Computed values

compound & space group & theory & energy offset between the first and second valence bands [eV] \\
\hline
Br8 Mg3 Tl2 & C2/m & r²SCAN+rVV10 & 0.41 \\
Br12 Cl1 La7 & R$\bar{3}$ & r²SCAN+rVV10 & 0.62 \\